Task: estimate the r²SCAN result for GdPdIn (P-62m).
Answer: net spin moment 2.49 μ_B/atom

Q: What does r²SCAN give for the sodium calcium plutonium fluoride Na2CaPuF8 (I-4m2)?
A: The net spin moment is 0.33 μ_B/atom.

Q: What does r²SCAN+U give for SrCa5Mn4Ga2O16 (Pm)?
A: The net spin moment is 0.50 μ_B/atom.

Task: estimate the r²SCAN result for LaSc3Fe (Pm-3m).
Answer: net spin moment 0.00 μ_B/atom

Q: What does r²SCAN+U give for the barium yttrium uranium oxide Ba4YU3O12 (C2/m)?
A: The net spin moment is 0.25 μ_B/atom.

Q: What does r²SCAN+rVV10 give for the potassium iron telluride K7Fe4Te8 (Cc)?
A: The net spin moment is 0.37 μ_B/atom.

Q: What does r²SCAN give for the lanthanum rhodium bismuth antimonide La2Rh4Bi3Sb (P-4m2)?
A: The net spin moment is 0.10 μ_B/atom.

Q: What does r²SCAN+U give for burnsite (KCu7CdO8Se2Cl9)?
A: The net spin moment is 0.00 μ_B/atom.

Q: What does r²SCAN give for the manganese nickel germanide MnNi5Ge (P4/mmm)?
A: The net spin moment is 0.73 μ_B/atom.

Q: What does r²SCAN give for Gd2Co12P7 (P-6)?
A: The net spin moment is 1.10 μ_B/atom.

Task: estimate the r²SCAN result for the rubidium lithium ruthenium fluoride Rb2LiRuF6 (Fm-3m).
Answer: net spin moment 0.00 μ_B/atom

Task: estimate the r²SCAN result for the W-Co-Rh compound W2Co3Rh3 (Amm2).
Answer: net spin moment 0.00 μ_B/atom